Calculated properties

monoclinic NaLiRu2S6 (space group C2) | LDA | calculated band gap 0.23 eV
tetragonal MoRu2Ni (space group P4/mmm), +1.6% [100] uniaxial strain, lateral dimensions fixed | r2SCAN | mean distance to the nearest neighbour 2.640 Å | shortest distance from Mo to its first shell of neighbours 2.640 Å | longest distance from Mo to its first shell of neighbours 2.717 Å
Fe3GaCd2 (space group P4/mmm) | PBEsol | formation energy 0.20 eV per atom
cubic MoAu (space group Pm-3m) | LDA | density of states within about 0.2 eV of the Fermi level 1.574 states/eV per atom | mean Fermi velocity 3.542 10⁵ m/s
tetragonal Sc2PdSb3 (space group P-4m2), (001) in-plane biaxial strain of +0.75% | SCAN+rVV10 | volume 22.4 Å³ per atom
hexagonal Ti3Al (space group P6_3/mmc), (11-20) in-plane biaxial strain of -0.5% | PBEsol | energy relative to the unstrained cell 0.503 meV/atom | mean in-plane stress, positive in tension -1.078 GPa
cubic Li2CaGe (space group Fm-3m) | rev-vdW-DF2 | longitudinal speed of sound in a polycrystal 5.129 km/s | transverse speed of sound in a polycrystal 3.135 km/s | elastic Debye temperature 395.5 K
monoclinic TiRuO4 (space group C2/m) | SevenNet-0 (machine-learned potential) | bulk modulus 157 GPa
triclinic PBr2 (space group P-1) | r2SCAN+D3(BJ) | density 3.407 g/cm³ | mean distance to the nearest neighbour 2.241 Å | lattice constant a 4.372 Å | lattice constant b 6.749 Å | lattice constant c 6.774 Å | mean distance from the Br site to its first shell of neighbours 2.241 Å
MgLi5 (space group P-62m) | r2SCAN | volume 20.3 Å³ per atom
hexagonal MgZrAu (space group P-62m), constrained to the MgZrPd lattice | PBEsol | density of states within about 0.2 eV of the Fermi level 0.773 states/eV per atom
tetragonal TaIr3Al2 (space group P4/mmm) | PBEsol | formation energy -0.85 eV per atom
cubic Pd3Se4 (space group Fd-3m) | LDA (remark: doubtful: it includes the strain energy of another functional's geometry) | formation energy -0.29 eV per atom
Cu5Sn (space group Cmmm) | r2SCAN (remark: doubtful: it includes the strain energy of another functional's geometry) | formation energy 0.05 eV per atom
NbMnFe (space group Imma), -1% uniaxial strain along [100] | r2SCAN | longest distance from Mn to its first shell of neighbours 2.378 Å | mean transverse strain 0.339 %
monoclinic Cd4MgS3Te2 (space group Cm) | r2SCAN | calculated smallest direct gap 1.239 eV
tetragonal Ca2AgCuS2F2 (space group P-4m2), constrained to the Sr2AgCuS2F2 lattice | HSE06 | calculated band gap 2.08 eV
cubic RhLi7 (space group Fm-3m), +2.25% shear deformation between [001] and [110] | r2SCAN | mean distance to the nearest neighbour 2.780 Å | shortest distance from Li to its first shell of neighbours 2.780 Å | longest distance from Li to its first shell of neighbours 2.825 Å
hexagonal YInCO (space group P6_3mc) | revTPSS | mean electron effective mass 0.25 electron masses
Nb2Sn (space group P63/mmc) | PBEsol | volume 18.6 Å³ per atom
monoclinic Rb2HgSe2 (space group C2/m) | evGW0@r2SCAN | calculated band gap 3.46 eV
fcc Ar (space group Fm-3m) | r2SCAN+D3(BJ) | calculated smallest direct gap 9.583 eV [observed: band gap 14.15 eV (fcc)]
trigonal AlGaN2 (space group P3m1) | PBEsol | calculated band gap 2.73 eV
cubic CsSrH3 (space group Pm-3m), +2% uniaxial strain parallel to [001] | PBEsol (remark: without LO-TO splitting) | highest zone-center phonon frequency 1071 cm⁻¹